MnB4 [Pnnm] / PBEsol+DMFT / max. long-lived d moment (PM state): 0.430 Bohr magnetons / largest instantaneous d-shell moment m_inst: 1.787 Bohr magnetons / quasiparticle mass enhancement 1/Z: 1.845
InPb3Ru2 [Fmmm] / PBEsol+DMFT / max. long-lived d moment (PM state): 0.179 Bohr magnetons / largest instantaneous d-shell moment m_inst: 1.480 Bohr magnetons / quasiparticle mass enhancement 1/Z: 1.179
InPd3 [Pm-3m] / PBEsol+DMFT / max. long-lived d moment (PM state): 0.032 Bohr magnetons / largest instantaneous d-shell moment m_inst: 0.672 Bohr magnetons
Ba2CuO8P2(001) [C2/m], 13.2 Å thick film / PBEsol+DMFT (remark: not the ground state) / max. long-lived d moment (PM state): 0.859 Bohr magnetons / largest instantaneous d-shell moment m_inst: 0.938 Bohr magnetons
Ca2CuO3 [Immm] / PBEsol+DMFT / max. long-lived d moment (PM state): 0.750 Bohr magnetons / largest instantaneous d-shell moment m_inst: 0.905 Bohr magnetons
CuNiZnZr [F-43m], substitutional manganese impurity at the nickel site (Mn_Ni), 1 out of 8 / PBEsol+DMFT / max. long-lived d moment (PM state): 3.151 Bohr magnetons / largest instantaneous d-shell moment m_inst: 3.365 Bohr magnetons
Heusler Co2FeGa, substitutional chromium impurity at the iron site (Cr_Fe), with 25% chromium / PBEsol+DMFT / max. long-lived d moment (PM state): 2.560 Bohr magnetons / largest instantaneous d-shell moment m_inst: 2.979 Bohr magnetons
Al3CaFe2 [Cmcm] / PBEsol+DMFT / max. long-lived d moment (PM state): 1.174 Bohr magnetons / largest instantaneous d-shell moment m_inst: 2.024 Bohr magnetons
COTi4(110) [I4_1md], 7.4 Å thick film / PBEsol+DMFT / max. long-lived d moment (PM state): 0.427 Bohr magnetons / largest instantaneous d-shell moment m_inst: 1.643 Bohr magnetons
FeLa2O6Zn [R-3] / PBEsol+DMFT / max. long-lived d moment (PM state): 3.909 Bohr magnetons / largest instantaneous d-shell moment m_inst: 4.045 Bohr magnetons
Ba6Ni5O15 [R32], substitutional calcium impurity at the barium site (Ca_Ba) (8-fold site), 1 out of 6 / PBEsol+DMFT / max. long-lived d moment (PM state): 1.920 Bohr magnetons / largest instantaneous d-shell moment m_inst: 1.949 Bohr magnetons
N4NbTiZr2 [P4mm], substitutional carbon impurity at the nitrogen site (C_N) (next to 4 Nb, 1 Ti and 1 Zr), 1 out of 16 / PBEsol+DMFT / max. long-lived d moment (PM state): 0.166 Bohr magnetons / largest instantaneous d-shell moment m_inst: 1.615 Bohr magnetons
PdV2S2Se4 [C2/m] / PBEsol+DMFT / max. long-lived d moment (PM state): 0.111 Bohr magnetons / largest instantaneous d-shell moment m_inst: 1.784 Bohr magnetons / quasiparticle mass enhancement 1/Z: 1.137
Fe2Ni3PtV2 [I4mm] / PBEsol+DMFT / max. long-lived d moment (PM state): 2.198 Bohr magnetons / largest instantaneous d-shell moment m_inst: 2.562 Bohr magnetons
CoFe2MnNi2(110) [P4/mmm], 3.4 Å thick film / PBEsol+DMFT / max. long-lived d moment (PM state): 3.856 Bohr magnetons / largest instantaneous d-shell moment m_inst: 3.943 Bohr magnetons
O8TiZr3 [I-42m] / PBEsol+DMFT / max. long-lived d moment (PM state): 0.046 Bohr magnetons / largest instantaneous d-shell moment m_inst: 1.182 Bohr magnetons